Simulation summary

Compound	Symmetry	Theory	Volume [Å³ per atom]
Y2C3Sb	C2/m, no. 12	r²SCAN+rVV10	18.1
Fe6Mn4O15	C2/c, no. 15	r²SCAN+U	10.2